With LDA, we obtain for L1₂-ordered Pt₃Ag an average Fermi velocity of 4.454 10⁵ m/s.
With r2SCAN+D3(BJ), we obtain for ordered HfTe₀.₅Se₀.₅ (Imma, No. 74) an atomic volume of 23.1 Å³/atom.
With HSE06, we obtain for ordered GeS₀.₂₅Te₀.₇₅ (C2/m, No. 12) a theoretical lowest direct bandgap of 0.633 eV.
Calculations on ZrNb₂AlC₂ (P6₃/mmc, No. 194) with r2SCAN yield an average DOS within approximately ±0.4 eV of the Fermi level of 0.286 states/eV per atom.